Computed values

When a Mg-site vacancy adjacent to Sc substituting for Mg in periclase (MgO) (charge +1, spin 1, about C2v symmetry, nucleus: Mg with 6 O at 2.00 to 2.23 Å, 2.23 Å from the atom with the most spin, mean of 2 alike) is calculated with r²SCAN on HSE06 geometries (remark: HSE06, which gave the structure, may spread the hole too far), the quadrupole coupling eQVzz/h of ²⁵Mg is 3.72 MHz and the net spin on the atom (in its Voronoi cell) is 0.005 electrons.